Task: estimate the optPBE-vdW result for ScTeS (space group Cmcm).
Answer: density of states within about 0.4 eV of the Fermi level 0.307 states/eV per atom

Q: What does DFT (PBEsol) give for a neutral lead-on-tellurium antisite defect (site 2 of 3) in Pb₇SeTe₆ (space group I4/mmm) (28-atom supercell, referenced to the pure elements) (remark: doubtful)?
A: The defect formation energy is 1.62 eV.